Calculated properties

CsCl-type CoSi in Pm-3m, Ru substituting for Co, 1 in 16
functional: PBEsol
remark: doubtful
net spin magnetic moment per cell: 8.088 Bohr magnetons

Ti2MnFe9N3 in P-3m1, no. 164
functional: PBEsol
formation energy per atom: -0.31 eV/atom

4H-elemental silver in P6_3/mmc, no. 194, neutral interstitial Ag (Ag_i), 36-atom cell, from the pure elements
functional: WC
remark: doubtful: it includes the strain energy of another functional's geometry
ΔE_f: 4.58 eV

Ti2SiGeO8 in Immm, no. 71, neutral O-site vacancy (V_O) (next to 1 Ge, 1 Si and 1 Ti), 36-atom cell, from the pure elements
functional: r²SCAN
ΔE_f: 4.75 eV

titania (TiO2), slab model of the (110) surface, about 10 Å thick, with S for the outermost O
functional: LDA
highest spin magnetic moment among all atomic sites: 0.231 Bohr magnetons

ordered Ta0.5Nb0.5P in Imm2, no. 44
functional: PBEsol
unit-cell parameter a: 3.311 angstrom
b-axis lattice constant: 3.321 angstrom
c-axis length: 11.28 angstrom

Cd2SnSe3 in P-3m1, no. 164, substitutional Li on the Sn site (Li_Sn), 1 in 4
functional: PBE
unit-cell parameter a: 4.091 angstrom
c-axis length: 9.995 angstrom
mean dopant–neighbour distance over the 6 closest atoms: 2.894 angstrom
relative change in mean atomic volume: -3.210 %

NiCu4 in C2/m, no. 12
functional: MACE-MPA-0 (machine-learned potential)
incompressibility: 141 GPa

InS in C2/m, sheet, 1 layer
functional: PBE+D3(BJ)
cleavage energy E_cl: 0.50 J m-2

HfMoN2 in P-6m2, (11-20) surface, 8.8 Å film
functional: PBE
remark: doubtful: it includes the strain energy of another functional's geometry
specific surface energy: 2.17 J m-2

HfWC in P3m1, (11-20) surface, 6.2 Å film
functional: r²SCAN
specific surface energy: 3.20 J m-2

AgCu2Sn in Pmn2_1, no. 31
functional: PBEsol
volume: 15.3 Å³ per atom

MgCd3S4 in P21/m, Te substituting for S (next to 6 Cd), 1 in 16
functional: LAK
remark: doubtful: it includes the strain energy of another functional's geometry
ΔE_sub: 1.64 eV

MgCdGa4O8 in F-43m, no. 216
functional: r²SCAN
calculated electronic band gap: 2.89 eV

LuLa (11-20) in P-6m2, no. 187, 8.9 Å film
functional: PBEsol
mean nearest-neighbor separation: 3.413 angstrom
vertical distance between the film's topmost and bottommost nuclei: 7.250 angstrom
minimum interatomic distance: 3.370 angstrom

CoCuAl in F-43m, no. 216
functional: PBE
unit-cell parameter a: 5.548 angstrom

AgAl6 (11-20) in R-3, no. 148, 11.3 Å film
functional: LDA
E_vac − E_F: 4.32 eV

willemite-II silicon nitride, neutral Li interstitial defect (Li_i), 28-atom cell
functional: PBEsol
calculated maximum bandgap in the neighbourhood of the Fermi energy: 2.816 eV
calculated energy separation between the highest filled and lowest empty states: 0.000 eV
observed: undoped Si3N4 (amorphous): band gap = 5.0 eV (stoichiometric)

ZrPI in P3m1, no. 156, atomically thin sheet, 2 layers
functional: PBE+D3(BJ)
calculated electronic band gap: 0.54 eV

RbAgHfTe3 in P21/m
functional: HSE06@PBE
calculated electronic band gap: 0.86 eV

RbLaS2 in R-3m, neutral La-on-Rb antisite, under -2% of biaxial strain in the (0001) plane, 28-atom cell
functional: PBE
average outward displacement of the defect's nearest neighbors: -0.280 angstrom
maximum host-atom displacement Δr_max: 0.289 angstrom

Si5Ge2CSn2 in Imm2, no. 44
functional: PET-MAD-S 1.6 (machine-learned potential)
remark: doubtful: the cell and its end members may not have kept one structure
ΔE_mix vs. Imm2 Si5Ge3Sn2 and Imm2 Si5C3Sn2: 0.638 meV atom⁻¹

VGe3 in Pm-3n, no. 223, neutral H interstitial defect (H_i), 32-atom cell, Ge-rich
functional: MACE-MPA-0 (machine-learned potential)
ΔE_f: 0.85 eV

H2NiO2 in P-3m1, no. 164, atomically thin sheet, 3 layers
functional: PW91
E_vac − E_CBM: 1.40 eV

ordered Cd0.5Zn0.5Cl2 in C2/m, no. 12, atomically thin sheet, 2 layers
functional: PBE+D3(BJ)
ionization potential: 7.81 eV

SiGe3N4O2 in P1, neutral Ge vacancy (site 3 of 3), 30-atom cell, from the pure elements
functional: PBEsol
remark: doubtful
ΔE_f: 10.62 eV

Na3Sn (100) in I4/mmm, no. 139, 4.8 Å film
functional: r²SCAN+SOC
remark: doubtful
density of states within about 0.2 eV of the Fermi energy: 0.480 states/eV per atom

TiHfCN in P4/mmm, no. 123
functional: PBEsol
Debye temperature from elastic constants: 680.5 K

ordered Zr0.5Ti0.5Si (100) in Pmn2_1, no. 31, 3.7 Å film
functional: PBE
remark: doubtful: it includes the strain energy of another functional's geometry
specific surface energy: 1.88 J m-2

HfGeSi2O8 in I-4m2, no. 119
functional: PBEsol
formation energy per atom: -2.61 eV/atom

Ga3PAsSb (11-20) in P3m1, no. 156, 4.1 Å film
functional: PBE
E_vac − E_CBM: 3.79 eV

Al6SbAs5 in P31m, no. 157
functional: PBEsol
electron effective mass m*: 0.14 mₑ